{"formula": "luzonite AlGa3As4", "sg": "P-43m", "case": "gallium-site molybdenum (Mo_Ga), alloy with an ordered atomic arrangement", "xc": "r2SCAN", "remark": "this charge state isn't settled", "Q_Bader(Mo), q = 0 [e]": 0.83}
{"formula": "near-interface oxygen vacancy in the Al2O3/As-terminated GaAs(001) stack", "case": "located 1.8 Å into the amorphous Al2O3 film from interface 1, the upper As-terminated (001) GaAs surface", "xc": "r2SCAN", "remark": "one site in one model; one charge is only metastable; the glass itself may hold the carrier; the same calculation in HSE06 missed its lab check", "(0/-1) charge transition level above the VBM of GaAs [eV]": 1.24}